compound & space group & method & average volume per atom [Å³ per atom] \\
\hline
Ti$_{2}$CoCu & No. 123 & r²SCAN & 14 \\